Calculated properties

## CaV2O6 [C2/m], interstitial Ca
r²SCAN with HSE06 band edges results
remark: further charges may be stable
E_ZPL (hole capture, initial charge +1): 3.19 eV
relaxation energy for hole capture in charge state +1: 0.44 eV
⟨ħω⟩ (h⁺ capture, initial q = +1): 84 meV
lower-bound estimate of the Huang–Rhys parameter S for hole trapping in charge state +1: 5.2
crossing-point barrier for nonradiative multiphonon hole capture by the center in charge state +1: 4.32 eV
luminescence band maximum for radiative capture of a hole by the defect with charge +1: 2.75 eV

## chalcopyrite GaAs0.5P0.5(110) surface, top layer Ga2AsP, then Ga2AsP, from the bulk band edges
r2SCAN meta-GGA results
IP: 5.30 eV

## TlCu2SnBr8 [P-1]
r²SCAN+rVV10 results
repeat distance per layer in the bulk: 4.81 Å
distance of closest approach between atoms of different layers: 3.47 Å

## LiCa7Ge3H3 [Pnma], H-site vacancy, Wyckoff site 4c, atomic coordinates 0.25, 0.25, 0.04
HSE06 hybrid DFT results
E(+1/0) - E_VBM: 0.54 eV
E_CBM - E(+1/0): 0.70 eV
E(0/-1) - E_VBM: 1.16 eV
E_CBM - E(0/-1): 0.08 eV

## perovskite CaZrS3, La at the Ca position
r²SCAN with HSE06 band edges results
E(+1/0) - E_VBM: 2.02 eV
E_CBM - E(+1/0): 0.00 eV

## Mo2RuB2 [Pnnm], dilute Cr solute
r2SCAN meta-GGA results
remark: it replaces Mo; with a chemical potential of -0.34 eV for the replaced atom
enthalpy of dissolution of the solute from its elemental form: -0.01 eV

## orthorhombic Si2N2O, F hopping between interstitial positions, q = -1
RPA+ on HSE06's orbitals results
remark: this method missed its lab check
E_mig for diffusion along [0 0 1]: 1.01 eV

## rutile GeO2, diffusion of Ge-site Hf via Ge vacancies, q = -4
HSE06 hybrid DFT results
migration barrier height along [1 1 0]: 3.24 eV
maximum E_saddle among steps that move the dopant: 3.03 eV

## Al2.5Fe1.5C3 [R-3m], random substitutional alloy
r2SCAN meta-GGA results
mean first-shell distance R for Al–C pairs: 2.05 Å
mean first-shell distance R for Fe–C pairs: 2.05 Å

## In8As7P [F-43m], Mg on In's site, site 16e at 0.62 0.62 0.62, in the growth that favours it most
r²SCAN+rVV10 with HSE06 band edges results
ΔEf(q = 0) with the Fermi energy at the VBM: 0.88 eV
ΔEf(q = -1) with the Fermi energy at the VBM: 0.90 eV

## Cu2RuO5 [P4mm]
r²SCAN+rVV10 results
monolayer thickness between outermost atomic centers: 2.56 Å
strain ε of the layer when freed from the bulk: 0.0 %
repeat distance per layer in the bulk: 4.87 Å
distance of closest approach between atoms of different layers: 3.02 Å

## chalcopyrite BeSiP2, As at the Si position
r²SCAN with HSE06 band edges results
number of unpaired electrons in the +1 charge state: 0.00
number of unpaired electrons in the 0 charge state: 1